Simulation summary

With HSE06 on r²SCAN geometries, we obtain for an O atom (bonded to 1 In, 1 Ga and 2 Zn; 3.94 Å from the defect) at an O vacancy (charge 0; the missing O was bonded to 3 Ga; nearest metals Ga at 1.7 Å, Ga at 1.9 Å, Ga at 2.4 Å, Ga at 2.8 Å and Zn at 3.3 Å) in non-crystalline InGaZnO4 formed by cooling at 3 kelvin per picosecond (remark: such values missed their lab check; a learned potential made the glass) an electric quadrupole coupling constant C_Q of the O-17 nucleus of -2.89 MHz.